Task: estimate the r2SCAN ΔSCF on r2SCAN+rVV10 geometries result for a surface Ti atom (bonded to 5 O, and to N of the adsorbate; 0.7 Å below the adsorbate-free surface's top heavy atom) beside intact adsorbed N2H4 on clean anatase TiO2(101) surface (surface coverage 0.86 nm⁻²) (remark: less sure for a transition metal in a compound).
Answer: Ti 2p3/2 core-level shift excluding final-state screening, relative to the same line of the substrate -0.22 eV